First-principles data

ordered In₀.₇₅Al₀.₂₅P (I-42m), (100) biaxial strain, ε = -1.6% by PET-OMAD-S (machine-learned potential) → volume per atom 24 A^3/atom
nickel germanide (NiGe) (P4/nmm) by HSE → lowest Γ-point phonon frequency excluding acoustic modes (imaginary reported as negative) 126.5 cm^-1
Zn₄BeMgSe₆ (P3m1) by PET-OMat-S (machine-learned potential) → bulk modulus 55 GPa
AlLi₂F₅ (P4/mmm) by WC (remark: doubtful) → orientationally averaged effective hole mass (harmonic average) 2.810 m_0
AuAg5 (P4/mmm) by LDA → volume per atom 16 A^3/atom
CaCd3Ru2Zn6 (R3m) by r²SCAN → electronic DOS in a window of about ±0.4 eV centered on the Fermi energy 0.392 states/eV per atom, maximum phonon frequency at Γ (simulation cell) 270.6 cm^-1, excess enthalpy over a mechanical mixture of R-3m Ca₂RuZn₃ and R-3m Cd₂RuZn₃ -21.39 meV atom⁻¹
calcium fluoride (CaF₂) (P4₂/mnm) by RS-DDH → calculated Eg 11.9 eV [measured: CaF2 (Fm-3m): band gap 12.2 eV]
GaCuTiSc (P4mm) by LDA → volume per atom 15 A^3/atom
TeO2 (Fdd2), -1% uniaxial strain along [010] by HSE → maximum first-shell bond length around oxygen 2.106 angstrom, mean transverse normal strain 0.412 %
MoN2 (P-6m2), +0.75% biaxial strain in the (0001) plane by HSE → calculated Eg 1.3 eV
SnSrTe₂ (Cm) by r²SCAN → orientationally averaged effective hole mass (harmonic average) 0.199 m_0
SnSi3 (Cmcm) by PET-OMat-S (machine-learned potential) → volume per atom 24 A^3/atom
YFrO₂ (P6₃/mmc) by HSE (remark: without LO-TO splitting) → maximum zone-center phonon frequency (no LO-TO splitting) 496 cm^-1
CaRbAs (P4/nmm) by HSE → volume per atom 35 A^3/atom
SrGe4O9 (C2) by GGA-PBEsol → static dielectric constant ε0 12
MgHgS2 (I41/amd), on the lattice of MgCdS2 by r²SCAN → average nearest-neighbor distance ⟨dNN⟩ 2.567 angstrom, average distance from the Hg site to its 6 nearest neighbors 2.723 angstrom
InCu₂Ca (Fm-3m) by WC (remark: without LO-TO splitting) → maximum zone-center phonon frequency (no LO-TO splitting) 232 cm^-1
GaHgSTe (P-3m1) by HSE06+D3(BJ) → electronic DOS in a window of about ±0.2 eV centered on the Fermi energy 0.181 states/eV per atom
AgZn2Al (I-4m2) by PET-OMat-S (machine-learned potential) (remark: without LO-TO splitting) → maximum zone-center phonon frequency (no LO-TO splitting) 227 cm^-1
Ag₂MgBa₃ (P4/mmm), with the lattice vectors of Ca₃MgAg₂ by r2SCAN+SOC → electronic DOS in a window of about ±0.2 eV centered on the Fermi energy 0.901 states/eV per atom
AuNa₂KO₂ (Pnnm) by HSE → lowest Γ-point phonon frequency excluding acoustic modes (imaginary reported as negative) 54.11 cm^-1
Ba3Sr4O7 (Immm), -1.2% uniaxial strain along [001] by GGA-PBEsol (remark: without LO-TO splitting) → maximum zone-center phonon frequency (no LO-TO splitting) 435 cm^-1
In₂Ag₃Ge (P6/mmm) by r²SCAN → electronic DOS in a window of about ±0.2 eV centered on the Fermi energy 0.434 states/eV per atom
2H-aluminum nitride by LDA → heat of formation -1.9 eV/atom [measured: formation enthalpy -318 kJ/mol (hexagonal, 298.15 K)]